Simulation summary

MnAg4Au5 (P4/mmm) by DFT (r2SCAN) → maximum integrated spin magnetization within an atomic sphere 4.28 Bohr magnetons
RbCu2SnCl8 (P-1) by r2SCAN+U+rVV10 → maximum integrated spin magnetization within an atomic sphere 0.32 Bohr magnetons
La3Fe2Si7 (Cmmm) by DFT (r2SCAN) → maximum integrated spin magnetization within an atomic sphere 1.56 Bohr magnetons
Hf2MnSi2 (C2/m) by DFT (r2SCAN) → maximum integrated spin magnetization within an atomic sphere 2.60 Bohr magnetons
Ti3V2Ga3 (P6_3/mcm) by DFT (r2SCAN) → maximum integrated spin magnetization within an atomic sphere 1.29 Bohr magnetons, energy of the most stable non-altermagnetic spin configuration with respect to the most stable altermagnetic one -28 meV per magnetic atom
CsAgTcF6 (P-31c) by DFT (r2SCAN) → maximum integrated spin magnetization within an atomic sphere 1.74 Bohr magnetons
MnV4O12 (P1) by r2SCAN+U → maximum integrated spin magnetization within an atomic sphere 2.51 Bohr magnetons
V5Ru6As (Immm) by DFT (r2SCAN) → maximum integrated spin magnetization within an atomic sphere 0.97 Bohr magnetons
Ba2YCu3O6F (Pmmm) by r2SCAN+U → maximum integrated spin magnetization within an atomic sphere 0.59 Bohr magnetons
SrFeAgP (P4/nmm) by DFT (r2SCAN) → maximum integrated spin magnetization within an atomic sphere 2.47 Bohr magnetons
CaYV2O6 (P2_1) by r2SCAN+U → maximum integrated spin magnetization within an atomic sphere 1.38 Bohr magnetons, mean spin-splitting energy over the uppermost 1 eV of the occupied bands 0.034 eV, average spin splitting in the lowest 1 eV of unoccupied states 0.026 eV, energy of the most stable non-altermagnetic spin configuration with respect to the most stable altermagnetic one 2.4 meV per magnetic atom
Rb2AgCuBr5 (Cmc2_1) by r2SCAN+U+rVV10 → maximum integrated spin magnetization within an atomic sphere 0.33 Bohr magnetons, energy of the most stable non-altermagnetic spin configuration with respect to the most stable altermagnetic one -1.2 meV per magnetic atom
Na3Sc3PaSe8 (R-3m) by r2SCAN+rVV10 → maximum integrated spin magnetization within an atomic sphere 0.93 Bohr magnetons
Rb2NaUS4 (P2/m) by r2SCAN+rVV10 → maximum integrated spin magnetization within an atomic sphere 1.18 Bohr magnetons
Ce4B2N5 (C2/m) by DFT (r2SCAN) → maximum integrated spin magnetization within an atomic sphere 0.70 Bohr magnetons
Sr2Rh3O8 (C2/m) by DFT (r2SCAN) → maximum integrated spin magnetization within an atomic sphere 0.47 Bohr magnetons
V5Ni2Rh5 (C2/m) by DFT (r2SCAN) → maximum integrated spin magnetization within an atomic sphere 0.42 Bohr magnetons
C12H12N4NiO4 (Fddd) by r2SCAN+rVV10 → maximum integrated spin magnetization within an atomic sphere 1.65 Bohr magnetons
Na3Cr2ZrS6 (C2/m) by DFT (r2SCAN) → maximum integrated spin magnetization within an atomic sphere 3.08 Bohr magnetons
Nb9Co4Ge (I4/mcm) by DFT (r2SCAN) → maximum integrated spin magnetization within an atomic sphere 1.31 Bohr magnetons, mean spin-splitting energy over the uppermost 1 eV of the occupied bands 0.023 eV, average spin splitting in the lowest 1 eV of unoccupied states 0.026 eV, max. current spin polarization P_max 10 %, energy of the most stable non-altermagnetic spin configuration with respect to the most stable altermagnetic one 1.5 meV per magnetic atom
La4Co3C5 (C2/m) by DFT (r2SCAN) → maximum integrated spin magnetization within an atomic sphere 1.38 Bohr magnetons
Hf5MnFe4 (P4/mmm) by DFT (r2SCAN) → maximum integrated spin magnetization within an atomic sphere 2.90 Bohr magnetons
Li4TcO4 (P-1) by DFT (r2SCAN) → maximum integrated spin magnetization within an atomic sphere 1.28 Bohr magnetons
Zr3FeAl3Sn2 (P-62m) by DFT (r2SCAN) → maximum integrated spin magnetization within an atomic sphere 1.34 Bohr magnetons
Fr3Mn2Br7 (I4/mmm) by r2SCAN+U+rVV10 → maximum integrated spin magnetization within an atomic sphere 4.53 Bohr magnetons
BaFeRuO6 (P312) by r2SCAN+U → maximum integrated spin magnetization within an atomic sphere 3.87 Bohr magnetons
KOsF8 (P4/nmm) by DFT (r2SCAN) → maximum integrated spin magnetization within an atomic sphere 0.47 Bohr magnetons
UVCl6 (C2/m) by r2SCAN+U+rVV10 → maximum integrated spin magnetization within an atomic sphere 2.41 Bohr magnetons
NiTeO4 (P2/m) by r2SCAN+U+rVV10 → maximum integrated spin magnetization within an atomic sphere 1.69 Bohr magnetons
Y2GeRuO8 (C2) by DFT (r2SCAN) → maximum integrated spin magnetization within an atomic sphere 0.86 Bohr magnetons
UOs2Si2 (I4/mmm) by DFT (r2SCAN) → maximum integrated spin magnetization within an atomic sphere 2.14 Bohr magnetons
Cd2FeGeO4 (P1) by r2SCAN+U → maximum integrated spin magnetization within an atomic sphere 3.38 Bohr magnetons